r2SCAN meta-GGA predicts that one Bi atom dissolved in the fluorosilicate dielectric (SiOF) with 7% F (net charge -1, mean of per-cell minimum-energy sites) (remark: the glass is a bond-switching model) has a net atomic charge of Bi from Bader analysis of 0.06 e and a total magnetization of 1.3 μB.